Computed values

1. bare Ru(0001) versus amorphous HfO2 with 6.7 OH per nm², initial uptake of bis(ethylcyclopentadienyl)ruthenium after the inhibitor acetylacetone (enol) (100 Pa; a layer with a one-molecule gap in each cell wherever it stays), precursor at 10 Pa: transition-state theory on r2SCAN+rVV10 (no better than guessing on published processes) (remark: this method missed its lab check on sticking probabilities; first steps on ideal surfaces, not a film's selectivity; one patch of a glass that a learned potential made; this approach missed its lab check on selectivity; uptake on HfO2 is rough; uptake on Ru(0001) may be too high) log10 uptake rate on Ru(0001) minus log10 uptake rate on HfO2 at 150 °C 33.5, log10 uptake rate on Ru(0001) minus log10 uptake rate on HfO2 at 250 °C 28.2, log10 uptake rate on Ru(0001) minus log10 uptake rate on HfO2 at 350 °C 24.2